r2SCAN meta-GGA run on Hf2NSe [R3m] finished: formation energy = -1.43 eV/atom